Calculated properties

Ta3FeB7 [No. 63] / DFT (r2SCAN) (remark: metallic, and in good metals electrons carry most of the heat) / bulk/shear modulus ratio: 1.45 / longitudinal sound velocity: 7.26 km s⁻¹ / vt: 4.35 km s⁻¹ / average sound velocity: 4.81 km s⁻¹ / T_Debye: 690 K / glass limit of κ_lat: 2.1 W/(m·K)
Mg2Mn3O8 [No. 160] / r²SCAN+U / mean Bader charge on magnesium atoms: 1.75 e / mean Bader charge on manganese atoms: 1.99 e / mean Bader charge on oxygen atoms: -1.18 e